Calculated properties

initially clean α-Al2O3(0001) surface after adsorption of 7.3 HF molecules per nm², removal of one surface atom as AlF3(g), 1.37 nm² surface cell / HSE06//r2SCAN+rVV10 (remark: not checked against measurements; a rebuilt layer, which a real surface needn't reach; an upper bound) / removal energy (at the easiest site found, with any ligands taken from the surface) 3.89 eV
a-SiO2 with a surface OH coverage of 4.1 per nm², reaction CHO2* + H2 → HCOOH + H* at a full inhibitor layer of HCOOH (bound by HCOOH + OH* → CHO2* + H2O; 4.1 per nm²), 1.45 nm² surface unit cell, gas-phase pressure of 10 Pa / transition-state theory on ωB97M-V//r2SCAN+rVV10 (remark: r2SCAN+rVV10 missed its lab check on layers' densities and losses; one patch of a glass that a learned potential made; the loss may only thin the layer; the slab has a lower form) / log10 of the net rate per site in s⁻¹, ignoring competing reactions (150 °C) -13.4 / log10 of the net rate per site in s⁻¹, ignoring competing reactions (250 °C) -10.5 / log10 of the net rate per site in s⁻¹, ignoring competing reactions (350 °C) -8.6 / log10 of the net rate per site in s⁻¹, ignoring competing reactions (450 °C) -7.1
wet-etch step in which aqueous F⁻ breaks the Ge-Si bond of the SiGe cluster model Ge(SiH3)2F-SiH3, microsolvated by 3 additional H2O, c(etchant) = 1 mol/L, direct path without an adduct / PBE0-D3(BJ)/SMD//B3LYP-D4 (remark: this method missed its lab check) / Gibbs energy of the reactant complex relative to the separated reactants (25 °C) 27.8 kJ/mol / Gibbs energy of the transition state relative to the separated reactants (Ge-F forms, Ge-O forms, Ge-Si breaks and H transfer, 25 °C) 151.8 kJ/mol / Gibbs energy of the product complex relative to the separated reactants (25 °C) 26.4 kJ/mol
monoclinic As2Se3 (P21/c), P on Se's site, on the 4e site with 2 As neighbours at a mean 2.41 Å / HSE06 (remark: a further charge may be stable; not checked against measurements) / highest stable charge 1 e / lowest stable charge -1 e